DFT results

r2SCAN+D3(BJ) predicts that Sb substituting for S (site 1 of 7) in NbW3S7Se (P3m1) (1 in 21) has a lattice parameter a of 3.206 angstrom, a unit cell dimension c of 25.45 angstrom, an average of the 3 shortest interatomic distances from the doping site of 2.928 angstrom and a volumetric strain based on volume per atom of 1.591 %.

WC predicts that substitutional gallium on the silicon site (site 1 of 2) in Pt8GeSi3 (C2/m) (x_Ga = 16.7%) has a density of states within about 0.4 eV of the Fermi energy of 0.296 states/eV per atom.

vdW-DF-C09 gives the (10-10) surface of HfNb2CN2 (P-3m1) (10.9 Å film) a density of states within about 0.2 eV of the Fermi energy of 0.358 states/eV per atom.

PBE gives Sn substituting for Al (next to 11 Al, 2 Cu and 2 Ir) in IrPtCu2Al8 (C222) (1 in 24) a substitution energy of 0.68 eV.

r²SCAN gives the HfTiCN(11-20) surface (R3m) (thickness t = 9.5 Å) a density of states within about 0.2 eV of the Fermi energy of 0.377 states/eV per atom.

r2SCAN+rVV10 predicts that the neutral magnesium vacancy in magnesium oxide (54-atom supercell) has a total magnetic moment per cell of 2 μ_B and a maximum atom-resolved spin moment of 0.201 μ_B.

LDA predicts that substitutional phosphorus on the carbon site in zincblende germanium carbide (x_P = 12.5%) has a computed widest DOS gap near the Fermi level EF of 0.422 eV and a computed HOMO-LUMO gap of 0.000 eV.

SevenNet-l3i5 (machine-learned potential) gives NbTiGeSi3 (C2) a bulk modulus K of 144 GPa.

vdW-DF-cx gives substitutional molybdenum on the titanium site in Ti2ZrN3 (P-3m1) (1 in every 8 substituted) a density of states within about 0.4 eV of the Fermi energy of 0.392 states/eV per atom.

LDA predicts that MoSnSe2S2 (Pm) (remark: doubtful: it includes the strain energy of another functional's geometry) has an enthalpy of mixing ΔH_mix from the P21/m end members SnMoSe4 and SnMoS4 of 3.879 meV/atom.

PBEsol predicts that a nanosheet of Ti2Zr2Te7Se has a formation energy from the elements of -0.80 eV per atom.

PBE gives the PtPdS2(110) surface (Pmm2) (thickness t = 12.1 Å) an IP of 5.29 eV.

PBEsol predicts that the GaPd2Sb(100) surface (Pmn21) (thickness t = 3.7 Å) has a work function φ of 4.47 eV.

LDA gives the In8CuAu(010) surface (C222) (thickness t = 6.0 Å) (remark: doubtful) a density of states within about 0.2 eV of the Fermi energy of 0.442 states/eV per atom.

SCAN gives the fcc cadmium(001) surface (thickness t = 13.5 Å) (remark: doubtful) a density of states within about 0.2 eV of the Fermi energy of 0.372 states/eV per atom.

PBEsol predicts that the Cd4BeSe2Te3(010) surface (Cm) (thickness t = 6.5 Å) has an IP of 5.48 eV.

LDA gives a nanosheet of 2H-WSSe (2-layer slab) an energy of cleavage of 0.25 J/m^2.

PBEsol gives substitutional cadmium on the silver site in AgNa3O (R-3m) (1 in every 7 substituted) a lattice parameter a of 6.512 angstrom, a unit cell dimension c of 7.995 angstrom, an average of the 12 shortest interatomic distances from the doping site of 3.346 angstrom and a volumetric strain based on volume per atom of 0.722 %.

PBEsol gives Sn substituting for Al in MgInAlO4 (R3m) (1 in 4) a lattice parameter a of 3.339 angstrom, a unit cell dimension c of 25.46 angstrom, an average of the 5 shortest interatomic distances from the doping site of 2.064 angstrom and a volumetric strain based on volume per atom of 4.827 %.

PBEsol gives the CdPb2As2(100) surface (Cmc21) (thickness t = 6.7 Å) an IP of 3.98 eV.

PBE predicts that the WTiO4(001) surface (P-421m) (thickness t = 11.6 Å) has a mean nearest-neighbour distance of 1.929 angstrom, an extent of the slab's atomic coordinates along the surface normal of 10.33 angstrom and a min. internuclear distance of 1.889 angstrom.

PW91 gives neutral antisite tin on the gold sublattice in ε-Sn2Au (24-atom supercell) a density of states within about 0.4 eV of the Fermi energy of 0.372 states/eV per atom.

r²SCAN gives neutral antisite silicon on the palladium sublattice in PdPtSi (I-4m2) (24-atom supercell, referenced to the pure elements) a defect formation enthalpy ΔHf of 2.14 eV.

revPBE predicts that the NbTaLi2O6(11-20) surface (R-3) (thickness t = 10.4 Å) (remark: doubtful: the cells may differ in a second way, such as a distortion that only some of them made, so their differences needn't come from the stated change) has an IP of 6.52 eV.

PBE predicts that substitutional tellurium on the bromine site (site 3 of 3) in cesium tetrabromozincate (Pnma) (1 in every 16 substituted) has a substitution energy of 2.50 eV.

LDA (VWN) gives a nanosheet of niobium diselenide (P63/mmc) (1 ML) a density of states within about 0.2 eV of the Fermi energy of 0.892 states/eV per atom.

PBE gives PZT 50/50 (Amm2) a lattice parameter a of 4.026 angstrom, a b lattice parameter of 8.027 angstrom, a ρ_calc of 7.513 g/cc, a mean nearest-neighbour distance of 2.039 angstrom and an average distance between Zr and its 5 nearest neighbours of 2.064 angstrom.

r²SCAN predicts that the C49 hafnium disilicide(001) surface (Cmcm) (thickness t = 7.3 Å) has a work function φ of 4.35 eV. In experiments on HfSi2 (Cmcm), the work function is 4.51 eV (298 K).

PBE gives CuAu-ordered Ga2AsP a Hill-averaged shear modulus GH of 45.64 GPa, an E_VRH of 112.0 GPa, an enthalpy of mixing ΔH_mix from the F-43m end members GaP and GaAs of 9.506 meV/atom, a ν_VRH of 0.227, an aggregate compressional wave velocity VP of 5.311 km/s and a vt (polycrystal) of 3.156 km/s.

PBEsol predicts that the (11-20) surface of HfSe (P-6m2) (8.7 Å film) has a work function φ of 3.60 eV.

PBE+D3(BJ) gives Si2N2O (Cmc21) (remark: doubtful: it includes the strain energy of another functional's geometry) a formation energy from the elements of -1.71 eV per atom. In the lab, it shows a formation enthalpy of -887.5 kJ/mol (sinoite, 298.15 K).

r2SCAN+rVV10 gives a sheet of WMoS2Te2 (Cm) (1 layer) a conduction band minimum below the vacuum level of 4.01 eV.